Computed values

vdW-DF-cx predicts that orthorhombic CCdHfZr (Amm2, orthorhombic) (strained +3.38% in shear between [100] and [010]) has a density of states within about 0.2 eV of the Fermi level of 0.373 states/eV per atom.
GGA-PBEsol gives orthorhombic Ge₂TaTi₂V (Immm, orthorhombic) a density of states within about 0.2 eV of the Fermi level of 0.556 states/eV per atom, a shear modulus (Hill average) of 74.07 GPa, a Young's modulus (Hill average) of 192.7 GPa, a Poisson's ratio (Hill average) of 0.301, a longitudinal speed of sound in a polycrystal of 5.557 km/s and a transverse speed of sound in a polycrystal of 2.965 km/s.
GGA-PBEsol predicts that Ca2IrGaO6 (C2/m) (-0.75% biaxial strain in the (010) plane) has a density of states within about 0.2 eV of the Fermi level of 0.553 states/eV per atom, a spin polarisation near the Fermi level of -33.14 %, a largest spin moment on one atom of 0.855 μB, an energy relative to the unstrained cell of 1.402 meV/atom and a mean in-plane stress, positive in tension of -2.472 GPa.
HSE predicts that FeSi-type CrGe (remark: doubtful: the cells may be in different spin or electronic states, so their differences needn't come from the stated change) has a density of states within about 0.2 eV of the Fermi level of 0.555 states/eV per atom, a spin polarisation near the Fermi level of -32.07 % and a largest spin moment on one atom of 3.570 μB.
r²SCAN gives A15 InNb₃ (biaxial ε∥ = +1%, (001) plane) a density of states within about 0.2 eV of the Fermi level of 1.474 states/eV per atom, an energy relative to the unstrained cell of 2.397 meV/atom and a mean in-plane stress, positive in tension of 2.279 GPa.
DFT-LDA predicts that 6R-S₂Ta (-1.6% [11̄00] uniaxial strain) has a density of states within about 0.2 eV of the Fermi level of 0.565 states/eV per atom.
DFT-LDA predicts that rhombohedral Co₂CuSc₄ (R3̄m, rhombohedral) has a density of states within about 0.2 eV of the Fermi level of 0.745 states/eV per atom.
rev-vdW-DF2 predicts that rhombohedral Ga₄SSeTe₄ (R3m, rhombohedral) (same cell size and shape as Sb₄SSeTe₄) has a density of states within about 0.2 eV of the Fermi level of 0.573 states/eV per atom.